Simulation summary

lanthanum yttrium germanide (LaYGe) (No. 139); r2SCAN; mean Bader basin volume (La): 27.8 Å³; mean Bader basin volume (Y): 21.4 Å³; mean Bader basin volume (Ge): 37.0 Å³
CuAg12Au5 intermetallic (No. 12); r2SCAN; mean Bader basin volume (Cu): 13.3 Å³; mean Bader basin volume (Ag): 16.3 Å³; mean Bader basin volume (Au): 19.5 Å³
RbAuPo (No. 51); r²SCAN+rVV10; mean Bader basin volume (Rb): 29.8 Å³; mean Bader basin volume (Au): 32.1 Å³; mean Bader basin volume (Po): 49.3 Å³
tugtupite (Na4BeAlSi4O12Cl); r2SCAN; mean Bader basin volume (Na): 9.3 Å³; mean Bader basin volume (Be): 1.4 Å³; mean Bader basin volume (Al): 3.5 Å³; mean Bader basin volume (Si): 2.8 Å³; mean Bader basin volume (O): 18.8 Å³; mean Bader basin volume (Cl): 46.0 Å³
Fe5Pt6Ga intermetallic (No. 71); r2SCAN; mean Bader basin volume (Fe): 10.1 Å³; mean Bader basin volume (Pt): 17.9 Å³; mean Bader basin volume (Ga): 10.4 Å³
Ti3NiGa2 intermetallic (No. 123); r2SCAN; mean Bader basin volume (Ti): 11.3 Å³; mean Bader basin volume (Ni): 16.6 Å³; mean Bader basin volume (Ga): 19.0 Å³
La2Ta3O8S2 (No. 58); r2SCAN; mean Bader basin volume (La): 18.0 Å³; mean Bader basin volume (Ta): 10.4 Å³; mean Bader basin volume (O): 13.0 Å³; mean Bader basin volume (S): 26.4 Å³
La3GaOS5 (No. 62); r2SCAN; mean Bader basin volume (La): 20.2 Å³; mean Bader basin volume (Ga): 12.2 Å³; mean Bader basin volume (O): 13.2 Å³; mean Bader basin volume (S): 26.8 Å³
strontium lanthanum tungsten oxide (Sr2LaWO6) (No. 2); r²SCAN+U; mean Bader basin volume (Sr): 16.9 Å³; mean Bader basin volume (La): 18.2 Å³; mean Bader basin volume (W): 9.8 Å³; mean Bader basin volume (O): 14.7 Å³
PuRhPdAu intermetallic (No. 47); r2SCAN; mean Bader basin volume (Pu): 17.5 Å³; mean Bader basin volume (Rh): 17.4 Å³; mean Bader basin volume (Pd): 16.9 Å³; mean Bader basin volume (Au): 19.5 Å³
Cs2AgNp3S8 (P1); r²SCAN+rVV10; mean Bader basin volume (Cs): 39.0 Å³; mean Bader basin volume (Ag): 20.0 Å³; mean Bader basin volume (Np): 18.8 Å³; mean Bader basin volume (S): 31.8 Å³
iron titanium fluoride (FeTiF6) (No. 71); r²SCAN+U; mean Bader basin volume (Fe): 9.5 Å³; mean Bader basin volume (Ti): 6.5 Å³; mean Bader basin volume (F): 15.6 Å³